r²SCAN+rVV10 gives a surface Ru atom (bonded to 6 Al and 4 Ru, and to N and O of the adsorbate; level with the adsorbate-free surface's top heavy atom) beside reacted NO (split into N (on Al and Ru) and O (on Al and Ru)) on clean RuAl(110) surface (at a coverage of 1.00/nm²) (remark: other products may be lower) a length of the shortest ruthenium–aluminum bond of 2.57 Å, a d$_{max}$(Ru–Al) of 2.70 Å, a shortest Ru-Ru bond distance of 2.89 Å, a maximum Ru–Ru bond length of 3.00 Å, a Ru–N bond length to the adsorbate of 1.87 Å and a Ru–O bond length to the adsorbate of 2.47 Å.